According to HSE06 hybrid DFT, Al3GaSe2S2Te2 in P1 has an optical transition energy (median) of 6.497 eV and an enthalpy of mixing ΔH$_{mix}$ from the Cc end members Ga$_2$SeSTe and Al$_2$SeSTe of 3.800 meV/atom.
At the HSE06 hybrid DFT level, YBi$_2$ScO$_6$ in P1, no. 1 shows an optical transition energy (median) of 7.529 eV.
At the GW (G0W0 from r2SCAN) level, Sn$_4$Hg$_2$S$_3$Te$_3$ in Pm, no. 6 shows an optical transition energy (median) of 2.646 eV.
At the HSE06 hybrid DFT level, ScNbO4 in I41/a shows an optical transition energy (median) of 9.024 eV.
According to HSE06 hybrid DFT, Se$_2$O in C2, no. 5 has an optical transition energy (median) of 4.455 eV.
According to rev-vdW-DF2, Ge$_3$NO$_4$F$_3$ in R3, no. 146 has an optical transition energy (median) of 6.784 eV.
According to HSE06 hybrid DFT, Ag4B4TeSSe6 in P1 has an optical transition energy (median) of 5.641 eV.
According to DFT-LDA, SiSTe in P2$_1$/c, no. 14 has an optical transition energy (median) of 4.708 eV.
According to evGW0@r2SCAN, NaHS in Pmc21 has an optical transition energy (median) of 10.55 eV.
According to DFT (PBEsol), Ga$_3$NP$_2$ in I$\bar{4}$m2, no. 119 has an optical transition energy (median) of 4.611 eV.
At the DFT (PBEsol) level, Cu3AgHg2Si2Se4Te4 in C2 shows an optical transition energy (median) of 2.567 eV and an enthalpy of mixing ΔH$_{mix}$ from the Aem2 end members Cu$_2$HgSiSe$_2$Te$_2$ and Ag$_2$HgSiSe$_2$Te$_2$ of 9.782 meV/atom.
According to HSE06 hybrid DFT, cobalt sulfarsenide in P2$_1$3, no. 198 has an optical transition energy (median) of 4.535 eV.
According to SG4, barium incorporated on the strontium sublattice in strontium stannate in Imma, no. 74 (Ba doping level: 25%) has an optical transition energy (median) of 8.214 eV.
At the HSE06 hybrid DFT level, CuAu-ordered copper indium sulfide in P$\bar{4}$m2, no. 115 shows an optical transition energy (median) of 5.951 eV.
At the r2SCAN0 level, Mg$_2$Pb$_3$Se$_3$Te$_2$ in Imm2, no. 44 shows an optical transition energy (median) of 4.112 eV.
At the HSE06 hybrid DFT level, HgGeO₃ in R-3c, no. 167 shows an optical transition energy (median) of 10.29 eV.
According to DFT (PBEsol), orthorhombic perovskite bismuth indate in Pna2$_1$, no. 33 has an optical transition energy (median) of 5.660 eV.
At the DFT (PBEsol) level, cotunnite-type ZrO2 in Pnma shows an optical transition energy (median) of 7.779 eV.
At the HSE06 hybrid DFT level, Li$_4$CaBi$_2$ in C2/m, no. 12 shows an optical transition energy (median) of 3.468 eV.
At the DFT (PBEsol) level, wolframite-type scandium tantalate shows an optical transition energy (median) of 7.295 eV.
At the DFT-LDA level, silicon carbide in P3m1, no. 156 shows an optical transition energy (median) of 7.317 eV.
According to optB88-vdW, sodium antimony disulfide in C2/m, no. 12 has an optical transition energy (median) of 3.531 eV.
According to MN15-L, Sb$_4$SiS$_8$ in F$\bar{4}$3m, no. 216 has an optical transition energy (median) of 4.437 eV.
According to optPBE-vdW, LiNbO3-type MgTiO3 in R3c has an optical transition energy (median) of 6.162 eV.
According to r2SCAN meta-GGA, Cu$_2$GaAlS$_4$ in Fmm2, no. 42 has an optical transition energy (median) of 6.158 eV.
According to r2SCAN meta-GGA, sodium thiophosphate in Pmn2$_1$, no. 31 has an optical transition energy (median) of 7.829 eV.
According to r2SCAN meta-GGA, Sr$_3$PbBa$_2$B$_2$N$_6$ in I4mm, no. 107 has an optical transition energy (median) of 5.001 eV and an enthalpy of mixing ΔH$_{mix}$ from the P4/mmm end members Sr$_2$BaBN$_3$ and Pb$_2$BaBN$_3$ of -37.29 meV/atom.
At the r2SCAN meta-GGA level, KNaCdPbS$_4$ in C2, no. 5 shows an optical transition energy (median) of 5.504 eV.
At the HSE06 hybrid DFT level, SnSi$_3$ in P1, no. 1 shows an optical transition energy (median) of 3.224 eV and a ΔE$_{mix}$ vs. P43212 Si and P43212 Sn of 100.4 meV/atom.
According to HSE06+D3(BJ), montroydite (mercuric oxide) has an optical transition energy (median) of 6.901 eV.
At the r2SCAN meta-GGA level, Rb$_5$AuO$_2$Te in P4/mmm, no. 123 shows an optical transition energy (median) of 6.049 eV.
According to DD-RSH-CAM, Ca$_3$SeC$_3$ in P$\bar{6}$m2, no. 187 has an optical transition energy (median) of 6.820 eV.